DFT results

According to PBE, cubic K₂ReBr₆ (Fm3̄m, No. 225) (on the lattice of K2ReCl6) has an isotropic Poisson ratio (VRH) of 0.333, a longitudinal wave velocity of the polycrystalline aggregate of 3.115 km/s, a vt (polycrystal) of 1.559 km/s and an elastic Debye temperature θD of 170.8 K.

According to PBEsol, Sc2InGaO6 (P-6m2) has a harmonic average of the effective mass of holes over crystal directions of 1.099 m₀.

At the PBE level, a 2D sheet of SnSb₂S₂Te₂ (+1% biaxial strain in its plane) (remark: doubtful) shows an electron affinity (EA) of 4.83 eV.

At the PET-OMAD-S (machine-learned potential) level, orthorhombic Zr₂SiGe (Pmmm, No. 47) (remark: without LO-TO splitting) shows a maximum zone-center phonon frequency (no LO-TO splitting) of 326 cm-1.

At the PBEsol level, tetragonal MgHg₃SeTe₃ (P4/mmm, No. 123) (remark: doubtful) shows a density of states N(E) averaged over approximately EF ± 0.2 eV of 0.448 states/eV per atom.

At the LAK level, orthorhombic Zr₃GeO₈ (Pmmm, No. 47) (+2% uniaxial strain along [010]) shows a harmonic average of the effective mass of holes over crystal directions of 2.217 m₀, a strain energy per atom of 5.022 meV per atom and a uniaxial stress (+ tensile, − compressive) of 6.747 GPa.

At the MACE-MPA-0 (machine-learned potential) level, La2YTaO7 (Cmmm) shows a V/N of 15.0 Å³ per atom.

At the PBE level, tetragonal Sn₂P (I4₁/amd, No. 141) (+2.25% biaxial strain in the (001) plane, other dimensions held) shows a density of states N(E) averaged over approximately EF ± 0.2 eV of 0.426 states/eV per atom, a strain energy per atom of 9.727 meV per atom and a half-trace of the in-plane stress tensor (compression negative) of 2.620 GPa.

According to Stillinger-Weber (force field), orthorhombic CdHg₄Se₅ (Imm2, No. 44) has a GH of 20.95 GPa, a modulus of elasticity (Hill average) of 55.40 GPa, an isotropic Poisson ratio (VRH) of 0.322, a longitudinal wave velocity of the polycrystalline aggregate of 3.211 km/s, a vt (polycrystal) of 1.644 km/s and an elastic Debye temperature θD of 180.4 K.

At the r²SCAN level, hexagonal ScFeGe (P6̄2m, No. 189) (no spin) (remark: doubtful: it includes the strain energy of another functional's geometry) shows an E − EFM (reference started ferromagnetic) of 530.6 meV per Fe atom.

According to PET-OMat-S (machine-learned potential), tetragonal Nb₃P (I4̄2m, No. 121) has a K0 of 191 GPa.

According to PBEsol, a sheet of In2GaSc3S9 (remark: doubtful) has a computed Eg (direct) of 1.754 eV.

At the PET-OMAD-S+D3(BJ) (machine-learned potential) level, hexagonal RbCdI₃ (P6₃mc, No. 186) (remark: without LO-TO splitting) shows a maximum zone-center phonon frequency (no LO-TO splitting) of 158 cm-1.

At the LDA level, 1T-PtSe2 (P-3m1) (-3% biaxial strain in the (0001) plane) shows a density of states N(E) averaged over approximately EF ± 0.2 eV of 0.256 states/eV per atom, an average band velocity magnitude at EF of 4.577 10⁵ m/s, a strain energy per atom of 23.88 meV per atom and a half-trace of the in-plane stress tensor (compression negative) of -6.474 GPa.

At the PBE0 level, HfTiO4 (Cm) shows a computed Eg (direct) of 5.591 eV.

According to PBEsol, CsRbCuInCl6 (F-43m) (remark: doubtful) has a density of states N(E) averaged over approximately EF ± 0.2 eV of 0.082 states/eV per atom.

According to SevenNet-l3i5 (machine-learned potential), hexagonal CsLaTi₂Se₆ (P6̄m2, No. 187) has a formation energy from the elements of -1.25 eV per atom.

According to PBE, orthorhombic CaHfO3 (Pnma) (+1.5% biaxial strain in the (100) plane, other dimensions held) (remark: doubtful: it includes the strain energy of another functional's geometry) has a strain energy per atom of -14.81 meV per atom.

At the PBE+D3(BJ) level, orthorhombic BiSbTe₃ (Pmc2₁, No. 26) (+1.6% biaxial strain in the (001) plane) shows a computed Eg (direct) of 0.402 eV.

At the r2SCAN+rVV10 level, monoclinic Sc₂GeSiO₇ (Cm, No. 8) (+1.6% biaxial strain in the (001) plane, other dimensions held) shows a strain energy per atom of 6.367 meV per atom and a half-trace of the in-plane stress tensor (compression negative) of 5.241 GPa.

According to PBE, cubic SrPb₂TeO₆ (Fm3̄m, No. 225) has a formation energy from the elements of -1.44 eV per atom.

At the r²SCAN level, cubic CoSe₂ (Pa3̄, No. 205) (-1% uniaxial strain along [111]) shows a density of states N(E) averaged over approximately EF ± 0.4 eV of 0.708 states/eV per atom.

According to PET-MAD-S 1.6 (machine-learned potential), monoclinic Ta₂NbCN₂ (Pm, No. 6) has a V/N of 11.7 Å³ per atom.

At the MACE-MPA-0 (machine-learned potential) level, KLaFeTaO6 (P4mm) (remark: not the ground state) shows a lowest ω_opt(Γ) (< 0 if imaginary) of 28.19 cm-1.